First-principles data

Calculations on TiZr$_{2}$SiO$_{8}$ in Cmm2, #35 with rigid-ion Morse (force field) yield a Voigt–Reuss–Hill shear modulus of 131.2 GPa, an aggregate Young's modulus Y (VRH) of 336.1 GPa, a Poisson's ratio (Voigt–Reuss–Hill average) of 0.281, a polycrystalline P-wave velocity of 9.438 km s⁻¹, a polycrystalline transverse sound velocity of 5.208 km s⁻¹ and an elastic-constant Debye temperature T$_{D}$ of 775.6 K.
With DFT-r2SCAN, we obtain for MoZnSr$_{2}$O$_{6}$ in I4/m, #87 a CBM effective mass of 1.76 m₀.
With DFT-PBEsol, we obtain for RbH$_{8}$InN$_{4}$ in P4/n, #85 (under biaxial strain of +1.5% in the (001) plane, other dimensions fixed) (remark: doubtful) a hole effective mass m$_{h}$* harmonically averaged over directions of 3.123 m₀.
Calculations on NiCoSi$_{4}$ in C2/m, #12 (under biaxial strain of -4.5% in the (010) plane, other dimensions fixed) with DFT-PBE yield a D(E) averaged from about 0.4 eV below to about 0.4 eV above E$_{F}$ of 0.171 states/eV per atom and an average in-plane normal stress (+ tensile, − compressive) of -23.06 GPa.